DFT results

When Ba$_2$CaWO$_6$ (barium calcium tungsten oxide) (I4/m, tetragonal) (-1.2% isotropic strain within the (110) plane) is calculated with GGA-PBEsol (remark: doubtful), the average electron effective mass is 0.80 mₑ. We ran r²SCAN on AcI3 (P63/m) and found that its average electron effective mass is 0.72 mₑ. When AgCu2Al3O6 (C2/m) (-1% biaxial strain in the (001) plane) is calculated with GGA-PBEsol, the average electron effective mass is 0.63 mₑ. We ran GGA-PBEsol on a two-dimensional crystal of SnZnS$_2$ (tin zinc sulfide) (in the SnZnSe$_2$ lattice) and found that its average electron effective mass is 0.18 mₑ.